{"compound": "a free-standing (111) film of 5 cation layers cut from monoclinic (P21/c) HfO2", "system": "with 4 × (O added as a peroxide) on each face per 49 Å² cell", "method": "one-shot HSE06 on r²SCAN+rVV10 orbitals and geometries", "remark": "not checked against measurements; the k-mesh can miss a band edge", "mean electron affinity χ of the two faces, referenced to the bulk conduction band minimum [eV]": 3.45}
{"compound": "unsupported 12-cation-layer (011) slab cleaved from ferroelectric o-ZrO2 (Pca21)", "system": "polar axis c, with 3 H2O taken up on each face and 1 × (H⁺ taken off on the positive face and H⁺ added on the negative face) per 38 Å² cell", "method": "one-shot HSE06 on r²SCAN+rVV10 orbitals and geometries", "remark": "not checked against measurements; sensitive to the arrangement of H; the k-mesh can miss a band edge", "bulk-referenced electron affinity (positive polarization face) [eV]": 1.70, "electron affinity from the bulk CBM at the negative polar surface [eV]": 1.20}
{"compound": "a free-standing (100) film of 2 cation layers cut from polar orthorhombic (Pca21) Hf0.5Zr0.5O2", "system": "polar axis c, Hf and Zr in alternate planes, with 2 H2O taken up on each face per 26 Å² cell", "method": "r²SCAN+rVV10", "remark": "not checked against measurements; sensitive to the arrangement of H; the k-mesh can miss a band edge", "bulk-referenced electron affinity (positive polarization face) [eV]": 1.54, "electron affinity from the bulk CBM at the negative polar surface [eV]": 1.70}